Cd<sub>2</sub>Mg<sub>3</sub>O<sub>5</sub> (#166) by GGA-PBE (remark: doubtful: it includes the strain energy of another functional's geometry) → formation energy -1.9 eV per atom
O<sub>8</sub>Ti<sub>3</sub>Zr (#10) by GGA-PBE → formation energy -3.1 eV per atom
As<sub>5</sub>B<sub>3</sub>In<sub>2</sub> (#44) by PET-OMAD-S (machine-learned potential) → formation energy 0.1 eV per atom
Be<sub>15</sub>Fe<sub>8</sub>Zr<sub>6</sub> (#225) by GGA-PBE → formation energy -0.2 eV per atom
DyMnGe$_{3}$ (P6$_{3}$/mmc) by GGA-PBE → formation energy -0.3 eV per atom
AgCaCoF<sub>6</sub> (#163) by PBE+U → formation energy -2.6 eV per atom
Al<sub>2</sub>SSe (#187) by r2SCAN+D3(BJ) (remark: doubtful: it includes the strain energy of another functional's geometry) → formation energy -0.9 eV per atom
PbSSeZn (#187) by rev-vdW-DF2 → formation energy -0.3 eV per atom
LaLuO<sub>6</sub>ScY (#146) by GGA-PBE → formation energy -3.4 eV per atom
molybdenum phosphide (#129) by PET-OMAD-S (machine-learned potential) → formation energy -0.6 eV per atom
As<sub>2</sub>GaIn<sub>2</sub>P (#119) by GGA-PBE → formation energy -0.3 eV per atom
CdSeTeZn (#160) by r²SCAN → formation energy -0.7 eV per atom